Simulation summary

Within LDA, a neutral Ge-on-Mn antisite in CaCoMnGe2 (I-4m2) (25-atom cell) is found to have a density of states within about 0.4 eV of the Fermi level of 0.703 states/eV per atom, a spin polarisation near the Fermi level of -3.42 %, a net spin moment of the cell of 11 μB and a largest spin moment on one atom of 3.160 μB.
Within PBEsol, the (110) surface of Zr4In2N (I41/amd) (7.8 Å film) is found to have a surface energy of 1.96 J/m2.
The (11-20) surface of Sc4C2F (R-3m) (4.9 Å film) was studied in HSE06, where its work function equals 3.01 eV.
Within PBEsol+DMFT, substitutional Pb on the Sn site (Pb_Sn) in Ba3MnSn2O9 (P-3m1, trigonal) (substituted fraction x = 1/4) is found to have a largest lasting moment of a d shell in the paramagnet of 3.008 μB and a largest instantaneous moment of a d shell of 3.207 μB.
Within PBEsol, a (110) slab of Sc4RhGa3 (roughly 9 Å in thickness, outermost Ga sites occupied by Al) is found to have a mean distance to the nearest neighbour of 2.789 Å, a height between the outermost atoms of 7.299 Å and a distance from a replaced site to the nearest atom of the rest of the film of 2.857 Å.
ZrAg2 (I4/mmm, tetragonal) was studied in r²SCAN, where its lattice constant a equals 3.541 Å and its lattice constant c equals 9.018 Å.
Within PBEsol, substitutional Sn on the Al site (Sn_Al) in Ca5Ag2Al (Fmmm, orthorhombic) (substituted fraction x = 1/4) is found to have a density of states within about 0.4 eV of the Fermi level of 0.701 states/eV per atom.
A neutral Ta-on-W antisite (Ta_W) (14-fold site) in HfTa5W6 (C2/m, monoclinic) (cell size N_atoms = 24) was studied in HSEsol, where its density of states within about 0.4 eV of the Fermi level equals 0.748 states/eV per atom.